Simulation summary

Al2PSb in P-4m2, +1.2% uniaxial strain along [100]
functional: PBE
remark: without LO-TO splitting
highest phonon wavenumber at q = 0 (without LO–TO splitting): 373 1/cm